With PBEsol on HSE06 bands + spin-orbit coupling, we obtain for GeSi5 (I-4m2) (-1.6% uniaxial strain along [001]) (remark: doubtful) a mean mobility of electrons over crystal directions at 300 K of 2000 cm²/Vs, an electron mobility along the stress direction at 300 K of 391.6 cm²/Vs, a mean electron mobility transverse to the applied stress at 300 K of 2804 cm²/Vs, a directionally averaged hole mobility at 300 K of 3968 cm²/Vs, a μh along the stress axis at 300 K of 3967 cm²/Vs and an average hole mobility perpendicular to the stress at 300 K of 3969 cm²/Vs.
Calculations on cuprous selenide (C2/m, no. 12) (constrained to the Cu2Te lattice) with TASK yield a near-Fermi-level density of states (DOS, window half-width ≈ 0.2 eV) of 0.084 states/eV per atom.
With DFT-r2SCAN, we obtain for Ba3Hf3Sb2P4 (P-1, no. 2) (remark: without LO-TO splitting) a highest phonon wavenumber at q = 0 (without LO–TO splitting) of 313 1/cm.
With rVV10, we obtain for Cu2MoBr6 (R-3, no. 148) (+1.2% equibiaxial strain in (0001)) a magnetization M of 0.22 Bohr magnetons per atom.
Calculations on Ta3GaC (Cmcm, no. 63) with r²SCAN+SOC (remark: doubtful: it includes the strain energy of another functional's geometry) yield an E_f of -0.59 eV/atom.
With r²SCAN+SOC, we obtain for HfAu4Zn3 (P4/mmm, no. 123) an atomic volume of 16.6 A^3/atom.
Calculations on Ca3Cu2Zn2P4 (P-3m1, no. 164) (ε = -4.5% along [0001], all other strain components zero) with DFT-HSE06 yield a theoretical energy band gap of 0.79 eV.
With DFT-PBEsol, we obtain for Cd3HgTl4Cl4 (I-42m, no. 121) an atomic volume of 27.8 A^3/atom.